{"formula": "β-gallium oxide", "sg": "C2/m", "case": "Hᵢ-Vac_Ga complex", "xc": "HSE", "remark": "v_Ga–H_i can rearrange into a lower defect; the host may rearrange around v_Ga(-2); v_Ga can rearrange into a lower defect", "pair binding energy for Vac_Ga′′ + Hᵢ• ⇌ (Vac_Ga–Hᵢ)′ (positive = bound) [eV]": 2.30}
{"formula": "V₂PdC", "sg": "R3̄m", "case": "(101̄4) surface plane, terminated by V over PdC", "xc": "r²SCAN", "vacuum work function [eV]": 4.5}
{"formula": "Bi0.25Eu0.75VO4", "sg": "I41/amd", "case": "random alloy", "xc": "r²SCAN", "site-averaged size of the atomic-sphere spin moment on europium [μ_B]": 5.94}
{"formula": "zinc-blende boron arsenide", "case": "Zn hopping between interstitial positions, q=+2", "xc": "RPA+ on r2SCAN's orbitals", "remark": "this method missed its lab check", "E_mig for diffusion in three dimensions [eV]": 1.43}
{"formula": "TiNb₃B₄", "sg": "Pmm2", "case": "(010) surface plane, terminated by TiNbB₂ over Nb₂B₂", "xc": "r²SCAN", "vacuum work function [eV]": 3.9}
{"formula": "Ba₂MgBi₂", "sg": "Cmc2₁", "case": "Te_Bi, Wyckoff site 4a, x = 0, y = 0.44, z = 0.79", "xc": "r2SCAN+rVV10 with HSE06 band edges", "remark": "further charges may be stable", "(+/0) level relative to the valence band maximum [eV]": 0.94, "(+/0) level's depth below the conduction band minimum [eV]": 0.01}
{"formula": "Cs2C2O4", "sg": "P21/c", "case": "N on O's site, site 4e at 0.23 0.05 0.33", "xc": "r2SCAN with HSE06 band edges", "(+/0) level relative to the valence band maximum [eV]": 2.98, "(+/0) level's depth below the conduction band minimum [eV]": 2.93, "(0/-) level relative to the valence band maximum [eV]": 3.13, "(0/-) level's depth below the conduction band minimum [eV]": 2.79}
{"formula": "CdInSbTe", "sg": "R3m", "case": "Vac_Te", "xc": "r2SCAN+rVV10 with HSE06 band edges", "remark": "further charges may be stable", "(2+/0) level relative to the valence band maximum [eV]": 0.24, "(2+/0) level's depth below the conduction band minimum [eV]": 0.57}
{"formula": "Ru₀.₇₅Co₀.₂₅", "sg": "P6₃/mmc", "case": "random solid solution", "xc": "r²SCAN", "site-averaged size of the atomic-sphere spin moment on ruthenium [μ_B]": 0.06, "site-averaged size of the atomic-sphere spin moment on cobalt [μ_B]": 1.70}
{"formula": "antiperovskite La₃InC", "case": "(100) surface plane, terminated by LaIn over La₂C and, on the other side, terminated by La₂C over LaIn", "xc": "r²SCAN", "averaged surface energy E_surf [J/m2]": 0.76, "half the trace of the mean surface stress tensor (tensile positive) [N/m]": 1.2}
{"formula": "Yb₂(C₂O₄)(HPO₃)₂·4H₂O", "sg": "P1̄", "case": "(011̄) surface plane, terminated by H over OH", "xc": "r²SCAN", "energy of filled surface states above the top of the valence band [eV]": 0.17, "direction-averaged surface stress (tensile positive) [N/m]": 0.0}
{"formula": "Sr₃V₀.₂₅Ti₁.₇₅O₇", "sg": "I4/mmm", "case": "random solid solution", "xc": "r2SCAN+U", "E_f [eV per atom]": -3.4}
{"formula": "Y₅Cu₂Te", "sg": "I4/mcm", "case": "neutral Vac_Te, Te-rich", "xc": "r²SCAN", "formation energy E_f [eV]": 4.4}
{"formula": "Ca₃Ti₂O₇", "sg": "I4/mmm", "case": "(001) surface plane, terminated by CaO over TiO₂ and, on the other side, terminated by TiO₂ over Ca", "xc": "r²SCAN", "averaged surface energy E_surf [J/m2]": 1.09, "energy of filled surface states above the top of the valence band [eV]": 0.32, "offset of the empty surface band minimum below the bulk CBM [eV]": 0.14, "half the trace of the mean surface stress tensor (tensile positive) [N/m]": 1.6}
{"formula": "α-silicon nitride", "sg": "P31c", "case": "Mn_Si, on the 6c site with fractional coordinates (0.08, 0.51, 0)", "xc": "r2SCAN with HSE06 band edges", "remark": "further charges may be stable", "300 K emission peak width (FWHM) for capture of a VBM hole by the -2 charge state [eV]": 0.66}
{"formula": "SrNb₂V₂O₁₁", "sg": "Cm", "xc": "r²SCAN", "nearest-neighbour V–O distance [Å]": 1.63, "nearest-neighbour Nb–O distance [Å]": 1.90, "nearest-neighbour Sr–O distance [Å]": 2.57}